DFT results

When Sr3AgIn [Cmcm] is calculated with GAM (remark: doubtful: it includes the strain energy of another functional's geometry), the formation energy is -0.1 eV per atom. We ran DFT (PBEsol) on O$_3$PbTi [C2/m] and found that its theoretical band gap is 2.4 eV. We ran DFT (PBEsol) on a (100) slab of CV$_3$ [Pmmn] (4.1-Å-thick slab) and found that its work function is 4.5 eV. We ran DFT (PBEsol) on Ag3Zn3Ga2 [C2/m] and found that its lowest optical phonon at the zone centre (negative if imaginary) is 29.03 cm⁻¹. We ran PET-OMat-S+D3(BJ) (machine-learned potential) on a neutral Li interstitial (Li$_{i}$) in CuSe$_7$SiY$_3$ [P6$_3$] (pure-element reservoirs, 24-atom supercell) and found that its formation energy is -0.2 eV. When a (11$\bar{2}$0) slab of MnPdS$_2$ [R$\bar{3}$m] (7.8-Å-thick slab) is calculated with MACE-MPA-0 (machine-learned potential), the surface energy is 0.6 J/m². When a (100) slab of Au$_3$Ni$_4$ [I4/mmm] (6.9-Å-thick slab) is calculated with r2SCAN meta-GGA, the density of states within about 0.2 eV of the Fermi level is 0.852 states/eV per atom, the spin polarisation near the Fermi level is -64.09 % and the largest spin moment on one atom is 0.911 μB. When a substitutional Te impurity at the S site (Te$_{S}$) (site 2 of 3) in Pt$_2$S$_3$Se$_5$V$_2$ [Cm] (on 1 of 6 sublattice sites) is calculated with DFT-LDA (remark: doubtful: the moment doesn't fit the electron count, so bands are partly filled on this k-mesh), the net spin moment of the cell is 3.648 μB and the largest spin moment on one atom is 0.991 μB. When Cr3Si-type Nb$_3$Si is calculated with DFT (PBEsol), the density of states within about 0.4 eV of the Fermi level is 1.065 states/eV per atom. When Sc2Ge2Te5 [Cm] is calculated with r2SCAN meta-GGA, the hole mass (harmonic mean over directions) is 0.201 m_e. When a neutral As-site vacancy (V$_{As}$) in As$_2$NaO$_7$Sc [C2] (pure-element reservoirs, 33-atom supercell) is calculated with DFT (PBEsol), the formation energy is 8.4 eV. When SSe$_2$Sn$_2$Te [Imm2] is calculated with MACE-MPA-0 (machine-learned potential), the shear modulus (Hill average) is 15.92 GPa, the Young's modulus (Hill average) is 40.51 GPa, the Poisson's ratio (Hill average) is 0.272, the longitudinal speed of sound in a polycrystal is 3.073 km/s, the transverse speed of sound in a polycrystal is 1.719 km/s and the elastic Debye temperature is 186.5 K. When MnIr4 [I4/m] is calculated with rev-vdW-DF2 (remark: not the ground state), the net magnetic moment is 0.5 μB per atom. We ran r2SCAN meta-GGA on Mo$_3$Ta$_8$V [I4mm] and found that its bulk modulus is 217 GPa. When a (010) slab of NbRbS$_3$ [Cmc2$_1$] (12.2-Å-thick slab) is calculated with SevenNet-0 (machine-learned potential), the surface energy is 0.1 J/m². We ran optB88-vdW on Pd substituting for Cu in NbCuAl2 [P4/mmm] (1 in 8) and found that its density of states within about 0.4 eV of the Fermi level is 0.315 states/eV per atom. When a (100) slab of Ga$_2$MgPtSr [Imm2] (8.7-Å-thick slab) is calculated with rev-vdW-DF2 (remark: doubtful: it includes the strain energy of another functional's geometry), the surface energy is 1.0 J/m². When a (10-10) film of Ni6Zn2Ge (about 12 Å thick (on the ordered crystal's own axes), with Au for the outermost Ni) is calculated with HSE06 hybrid DFT, the theoretical band gap is 0.0 eV. When Ba$_4$Cu$_4$SSe$_4$Te [P$\bar{1}$] is calculated with PET-OMat-S+D3(BJ) (machine-learned potential), the shear modulus (Hill average) is 20.11 GPa, the Young's modulus (Hill average) is 53.04 GPa, the highest zone-centre vibration of the computed cell is 274.5 cm⁻¹, the Poisson's ratio (Hill average) is 0.319, the longitudinal speed of sound in a polycrystal is 3.535 km/s and the transverse speed of sound in a polycrystal is 1.822 km/s. When the (100) surface of Y3Pd2 [P4/mbm] (15.4 Å film) is calculated with DFT (PBEsol), the work function is 3.4 eV. We ran r2SCAN meta-GGA on AuC$_2$Na [P4/mmm] and found that its volume is 18 Å³ per atom. We ran r2SCAN meta-GGA on ScZrS [P4/nmm] and found that its density of states within about 0.4 eV of the Fermi level is 0.764 states/eV per atom. We ran r²SCAN+rVV10 on NbMoS2Se2 [P-1] and found that its lattice constant a is 3.332 Å, its lattice constant b is 5.756 Å and its lattice constant c is 12.96 Å. When beta-In$_2$S$_3$ is calculated with r²SCAN+rVV10, the formation energy is -0.8 eV per atom. Measurements on it find a formation enthalpy of -356 kJ/mol. We ran r2SCAN meta-GGA on a substitutional La impurity at the Sr site (La$_{Sr}$) in Ca$_2$Ga$_2$Sr [P4/mbm] (on 1 of 6 sublattice sites) and found that its density of states within about 0.4 eV of the Fermi level is 0.731 states/eV per atom. When a substitutional Co impurity at the Sn site (Co$_{Sn}$) in Ruddlesden-Popper Ba$_2$O$_4$Sn (on 1 of 5 sublattice sites) is calculated with PBEsol+SOC, the net spin moment of the cell is 0.999 μB, the largest spin moment on one atom is 0.790 μB and the largest orbital moment on one atom, in size is 0.519 μB. We ran r2SCAN meta-GGA on In2Ga2P3Sb [Cm] and found that its lattice constant a is 7.167 Å, its lattice constant b is 4.140 Å, its lattice constant c is 13.75 Å, its density is 4.825 g/cm³, its mean distance to the nearest neighbour is 2.486 Å and its mean distance from In to its 4 nearest neighbours is 2.548 Å. When a substitutional Bi impurity at the Hf site (Bi$_{Hf}$) (next to 6 Te) in Hf$_2$SeTe$_5$Zr [P3m1] (on 1 of 8 sublattice sites) is calculated with SOGGA (remark: doubtful: it includes the strain energy of another functional's geometry), the substitution energy is 2.8 eV. We ran HSE06 hybrid DFT on FeGeO$_3$ clinopyroxene [C2/c] (remark: doubtful) and found that its theoretical band gap is 1.5 eV. When a (100) slab of Ba$_3$Ge$_2$In$_2$ [Immm] (6.7-Å-thick slab) is calculated with DFT (PBEsol), the surface energy is 0.7 J/m². We ran r2SCAN meta-GGA on a neutral N vacancy (site 4 of 8) in Y3Sc2In3N8 [Cm] (32-atom cell, from the pure elements) and found that its formation energy is 2.8 eV. When a substitutional Nb impurity at the Si site (Nb$_{Si}$) (site 1 of 2) in 4H-CSi (on 1 of 16 sublattice sites) is calculated with HSE06 hybrid DFT, the theoretical widest gap near the Fermi level is 2.368 eV, the theoretical gap between filled and empty levels is 0.000 eV, the net spin moment of the cell is 1 μB and the largest spin moment on one atom is 0.433 μB. As measured, undoped CSi (4H, P63mc) has a band gap of 3.2 eV (indirect).